Calculated properties

a-InGaZnO4, O atom (bonded to 1 Ga and 2 Zn; 3.35 Å from the defect) at an O vacancy (charge 0; the missing O was bonded to 1 In, 1 Ga and 1 Zn; nearest metals Ga at 1.7 Å, Zn at 1.8 Å, In at 2.4 Å, Zn at 3.2 Å and In at 3.4 Å) | LAK on r2SCAN geometries (remark: such values missed their lab check; a learned potential made the glass) | ¹⁷O C_Q 5.53 MHz
Si dangling bond (backed by two Si and one O) with P in place of the Si near the interface of Al2O3 on Si(001), 0.6 Å into the Si from interface 2, the lower (001) face of Si against Al2O3 | r2SCAN meta-GGA (remark: one site in one model; one charge is only metastable; the same calculation in HSE06 missed its lab check) | Et − Ev (0/-1), Si -0.41 eV
amorphous In-Ga oxide (In:Ga = 1:1), O atom (bonded to 1 In and 2 Ga at 1.87 to 2.06 Å), defect-free, quenched sample 3 | LAK on r2SCAN geometries (remark: such values missed their lab check; a learned potential made the glass) | ¹⁷O C_Q 3.66 MHz
t-phase (P42/nmc) Hf0.5Zr0.5O2 with Y and Sc dopants on 6.25% and 6.25% of the cation sites and compensating vacancies on 3.12% of the O sublattice, stress-free, one quasi-random Hf14Zr14Y2Sc2O62 cell | r2SCAN+rVV10 (remark: not checked against measurements; the tetragonal cell is distorted, and is tetragonal only on average) | mean high-frequency relative permittivity 4.83
clean (0001) facet of Ru, reaction SiH3(NiPr2) → SiH2(NiPr2)* + H* (SiH3(NiPr2) = (diisopropylamino)silane) at a full inhibitor layer of butanethiol (bound by BuSH → C4H9S* + ½ H2; 5.7 per nm²), 1.57 nm² cell | optB88-vdW//r2SCAN+rVV10 (remark: not checked against measurements; from a constrained structure, not a true saddle) | transition-state energy relative to the separated reactants 4.71 eV | Ea from the adsorbed state 5.23 eV
unsupported (011) nanosheet comprising 8 cationic layers of orthorhombic Pca21-Hf0.5Zr0.5O2, polar axis c, Hf and Zr in alternate planes, with 1 × (F⁻ added on the positive face and H⁺ added on the negative face) per 37 Å² cell | r2SCAN+rVV10 (remark: not checked against measurements; sensitive to the arrangement of H) | vacuum level (VL) offset of the +P face with respect to the −P face 2.48 eV
alpha-alumina, N substitutional on O, charge +2, spin 1/2, about C1 symmetry, nucleus: O with 1 N at 1.44 Å and 3 Al at 1.86 to 2.15 Å, 1.44 Å from the atom with the most spin | PBEsol on HSE06 geometries | isotropic ¹⁷O HFCC -2.09 MHz | ¹⁷O dipolar hyperfine coupling T (A∥ = a_iso + 2T) -13.0 MHz | nuclear quadrupole coupling constant of ¹⁷O -12.4 MHz | spin density integrated over the atom's Voronoi cell 0.064 electrons
vertical stack of monolayer GaS (top) and polar monolayer α-In2Se3 (bottom), 2×2 on √3×√3 cells, rotated by 30°, the polar layer strained to fit, the polar layer's dipole towards GaS, which lies on its fourfold side | optB86b-vdW (remark: not checked against measurements) | binding energy between the layers 15.24 meV/Å^2 | vdW gap d_vdW (atomic plane to atomic plane) 3.380 Å | electrostatic potential difference (top vacuum minus bottom vacuum) 1.175 V
pentamolybdenum trisilicide (I4/mcm), Mo–Si vacancy pair | r2SCAN meta-GGA (remark: not checked against measurements; a lower path may exist) | pressure derivative of the migration enthalpy, ∂Hm/∂p, for hops along c -0.7 Å3 | harmonic TST attempt frequency (Vineyard) for hops along c 200 THz | unstable-mode frequency (magnitude) at the saddle point for diffusion along [001] 3.7 THz
the reaction HCHO* → CH2* + O* on Al-terminated Al3Ta(110) | harmonic transition-state theory on RPBE//rev-vdW-DF2 | log10 of the forward rate constant in s⁻¹ at 200 °C 10.9 | log10 of the forward rate constant in s⁻¹ at 300 °C 11.3 | log10 of the forward rate constant in s⁻¹ at 400 °C 11.6 | log10(k_rev/s⁻¹) at 300 °C, per site at unit coverages -2.2 | log₁₀ of the surface reaction probability per collision from the gas phase at 300 °C -0.1
gas-phase reaction GaH2(OMe) → GaH(OMe) + H | a collision-limit estimate on ωB97M(2)//PBE0-D3(BJ) (remark: not checked against measurements) | log10 of the upper limit to the high-pressure-limit rate constant (s⁻¹) at 200 °C -20.1 | log10 of the upper limit to the high-pressure-limit rate constant (s⁻¹) at 300 °C -13.7 | log10 of the upper limit to the high-pressure-limit rate constant (s⁻¹) at 400 °C -9.1
amorphous Ta2O5 surface bearing 4.7 OH groups per nm², reaction BuPO3H2 → PC4H10O3* + H* (BuPO3H2 = butylphosphonic acid), 1.27 nm² cell | HSE06-D3(BJ)//r2SCAN+rVV10 (remark: not checked against measurements; one patch of a glass that a learned potential made; the slab has a lower form) | annealed-surface reaction energy, separated reactants to adsorbed products -2.67 eV
In-Ga-Zn oxide (amorphous, 1:3:2 metal atomic ratio), Zn atom (neighbours O at 1.93, 2.05 and 2.08 Å; nearest metal Zn at 2.82 Å; 2.65 Å from the defect) with the most spin in its sphere at an O vacancy holding one H (charge 0; as H on metal; the missing O was bonded to 2 Ga and 1 Zn; nearest metals Ga at 1.8 Å, Ga at 1.9 Å, Zn at 2.6 Å, Ga at 3.5 Å and Zn at 3.6 Å) | HSE06 on r2SCAN geometries (remark: a learned potential made the glass; this form is never the stable one in HSE06) | integrated s spin density within the atom's PAW sphere 0.095 electrons | p component of the local spin magnetization in the PAW sphere 0.061 electrons | local d spin magnetization in the PAW sphere -0.002 electrons
gaseous PdI | ωB97M-V//PBE0-D3(BJ) | spin multiplicity of the ground state 2
SiMe3(OH) adsorbed on bare W(110), coverage 0.88 per nm², intact | vdW-DF2 | shortest O-W bond length between adsorbate and surface 2.33 Å
dissociative (e,2e) reaction of gas-phase GeH(GeH3) leading to neutral Ge(GeH3) and the H⁺ ion | B2GP-PLYP-D3(BJ)//ωB97X-D3(BJ) (remark: not checked against measurements) | 0 K thermochemical limit for the reaction 16.38 eV
amorphous Ga-Zn-O with Ga:Zn = 2:1, Ga atom (neighbours O at 1.86, 1.88, 1.95 and 2.02 Å; H at 1.74 Å; nearest metal Ga at 2.86 Å; 1.63 Å from the defect) at an O vacancy holding two H (charge +2; as one H on metal and a hydroxyl; the missing O was bonded to 3 Ga; nearest metals Ga at 1.6 Å, Ga at 2.0 Å, Ga at 2.7 Å, Ga at 3.4 Å and Ga at 3.4 Å) | LAK on r2SCAN geometries (remark: such values missed their lab check; a learned potential made the glass; includes a lasting rearrangement of the glass) | ⁷¹Ga quadrupole coupling constant (C_Q) 24.1 MHz | asymmetry ηQ of the quadrupole coupling tensor 0.29
H2S adsorption on fluorinated monoclinic HfO2(001), bridging F coverage 7.6 nm⁻², coverage 0.95 per nm², intact | r2SCAN+rVV10 (remark: one of several forms of this termination; the surface is metastable, as it has a lower form) | shortest S-Hf bond length between adsorbate and surface 2.79 Å | min. d(H···O), H-bond with the adsorbed molecule's S-H as the donor 1.98 Å | largest S-H bond length change, adsorbed minus free molecule 0.021 Å
adsorbate-free AlN(10-10), reaction Sc (adatom) + Al (top layer) → Sc (top layer) + Al (adatom) (an adatom's exchange into the top layer), 1.23 nm² cell | HSE06-D3(BJ)//r2SCAN+rVV10 (remark: not checked against measurements) | activation energy Ea 1.56 eV | activation energy of the reverse reaction 1.96 eV
BaZrO3 perovskite, (001) film at +3% biaxial strain, space group Ima2 | GGA-PBEsol (remark: not checked against measurements) | lowest Γ-point optical phonon frequency (20-atom cell, no LO-TO splitting) 31 cm^-1 | highest optical phonon frequency at q = 0 (20-atom cell, no non-analytical correction) 758 cm^-1
NH2/NH-terminated β-Si3N4(0001) with 6.0 NH2 nm⁻² and 6.0 NH nm⁻², C atom (in C4H10AlO; bonded to 3 H and C; one of 2 alike) of the adsorbed product of the step N-H* + AlMe2(OiPr) → N-AlMe(OiPr)* + CH4, coverage 0.67 per nm² | PBEsol ΔSCF on r2SCAN+rVV10 geometries (remark: not checked against measurements; the product may have lower forms) | C 1s CLS (zero at C attached to 3 H and C in gas-phase Me2AlOiPr) -1.62 eV
H-covered 4H-SiC(0001), reaction SiH2Cl2(g) + H* → SiH2Cl* + HCl(g) (exchange with a surface group; the two bonds swap partners) at a surface Si atom, 0.98 nm² cell | ωB97M-V//r2SCAN+rVV10 (remark: not checked against measurements) | activation barrier from the adsorbed state 3.33 eV | transition-state energy relative to the separated reactants 3.07 eV | reverse activation barrier measured from the adsorbed final state 2.19 eV | max(Ej − Ei) over all states i and later states j of the reaction path, including the desorbed state 3.33 eV
shorted parallel-plate capacitor made of (0001)-oriented WZ Al0.67Sc0.33N and (111)-oriented, tantalum-terminated TaC electrodes, 8 cation planes thick, ordered alloy with zigzag chains of the rarer cation, rock-salt TaC strained to fit the film, abrupt single-domain model | LDA on r2SCAN+rVV10 geometries (remark: not checked against measurements; carriers spilled into the film in r2SCAN+rVV10, so barriers and fields reflect a pinned band edge, not the interface) | out-of-plane electric field Ez inside the film (negative if antiparallel to P) -6.3 MV/cm
bare (100)-oriented silicon surface with asymmetric dimers in a primitive (2×2) pattern, surface Si atom (bonded to 3 Si, and to O of the adsorbate; 0.5 Å below the adsorbate-free surface's top heavy atom) beside intact adsorbed Cr(CO)6, coverage 0.85 per nm² | PBEsol ΔSCF on r2SCAN+rVV10 geometries (remark: its lab check passed, but had no case like this) | Si 2p3/2 binding energy (referenced to the vacuum level of the adsorbate-free surface, calibrated to one measured line) 104.94 eV | silicon 2p3/2 core-electron binding energy shift (ΔCEBE) from the same level in the substrate 0.60 eV